monoclinic Al₅PAs₂Sb₂ (Cm), +2.4% uniaxial strain along [001], other dimensions held; r2SCAN (remark: doubtful); electron effective mass m*: 0.36 m_e
monoclinic HfO₂, -1% biaxial strain in the (100) plane; PBEsol; electron effective mass m*: 1.36 m_e
3C-SiC, +1.5% uniaxial strain along [110], other dimensions held; PBEsol (remark: doubtful: the result may have an error that comes from the set-up or the analysis); electron effective mass m*: 0.29 m_e [observed: unstrained SiC (zincblende, F-43m): electron mass = 0.31 m_e]
α-WO₃ (P4/nmm); PBEsol (remark: doubtful); electron effective mass m*: 0.24 m_e [observed: WO3 (P21/c): electron mass = 0.9 m_e (298 K, approximate value)]
CsCu2F3 (Cmcm); PBEsol; electron effective mass m*: 1.39 m_e
Rb2Te (P63/mmc), at 3 GPa; SCAN; electron effective mass m*: 0.28 m_e
YSc2AlN4 (Cm), -1.5% biaxial strain in the (100) plane; LDA (remark: doubtful: the gap is so narrow that the bands may be inverted); electron effective mass m*: 0.24 m_e
orthorhombic gallium aluminum oxide (GaAlO₃) (Pmn2₁), -1% biaxial strain in the (001) plane; PBEsol; electron effective mass m*: 0.39 m_e
trigonal yttrium scandium aluminum oxide (YScAl₂O₆) (P3̄m1); LDA; electron effective mass m*: 0.44 m_e
YScGa4N6 (Cm), +1.6% biaxial strain in the (100) plane; r2SCAN; electron effective mass m*: 0.42 m_e
monoclinic Al₄GaBN₆ (Cm), at 3 GPa; PBE+D3; electron effective mass m*: 0.36 m_e
tetragonal barium lead zirconium oxide (BaPbZr₂O₆) (P4/mmm); PBE; electron effective mass m*: 0.92 m_e
monoclinic MoWS₂Se₂ (Cm); rVV10 (remark: doubtful); electron effective mass m*: 0.58 m_e
rock salt AgCl; r2SCAN; electron effective mass m*: 0.29 m_e [observed: electron mass = 0.43 m_e]
pyrite-type RuS2 (Pa-3), at 3 GPa; PBEsol; electron effective mass m*: 0.33 m_e
hexagonal CaKCO₃F (P6̄m2), +2% biaxial strain in the (0001) plane, other dimensions held; r2SCAN; electron effective mass m*: 0.61 m_e
cubic tin oxide (SnO₂) (Fd3̄m); PBE; electron effective mass m*: 0.26 m_e [observed: SnO2 (P42/mnm): electron mass = 0.3 m_e (density-of-states)]
SbB2N3 (P63/mcm); r2SCAN+rVV10; electron effective mass m*: 0.28 m_e
rhombohedral indium scandium zinc oxide (InScZnO₄) (R3m); PBEsol; electron effective mass m*: 0.26 m_e
rock salt SrS (Fm3̄m); PBEsol; electron effective mass m*: 0.40 m_e
trigonal Zn₂BeSSe₂ (P3m1); PBEsol+U; electron effective mass m*: 0.16 m_e
cubic PbHfCaSrO₆ (F4̄3m); PBEsol; electron effective mass m*: 0.31 m_e
monoclinic Rb₄Si₂GeCS₂ (Cm); PBE+D3 (remark: doubtful); electron effective mass m*: 0.26 m_e
tetragonal PbSi₂N₄ (I4̄2d); LAK; electron effective mass m*: 0.28 m_e
orthorhombic lithium iron hafnium oxide (LiFeHf₂O₆) (Amm2); LAK (remark: not the ground state; doubtful); electron effective mass m*: 4.90 m_e
rhombohedral silver chromium sulfide (AgCrS₂) (R3̄m), on the lattice of AuCrS2; PBEsol; electron effective mass m*: 0.58 m_e
KScSn2O6 (Pmm2), +1.5% biaxial strain in the (010) plane; PBE; electron effective mass m*: 0.29 m_e
ferruccite (NaBF₄) (Cmcm); r2SCAN; electron effective mass m*: 0.63 m_e
Zr5SiN8 (R-3m); PBE; electron effective mass m*: 0.35 m_e
rhombohedral lithium bismuth selenide (LiBiSe₂) (R3̄m); r2SCAN; electron effective mass m*: 0.21 m_e
monoclinic lithium tantalum oxide (LiTaO₃) (C2/c); PBE; electron effective mass m*: 2.50 m_e
monoclinic Al₈Te₂Se₃S₃ (Cm); mBJ; electron effective mass m*: 0.55 m_e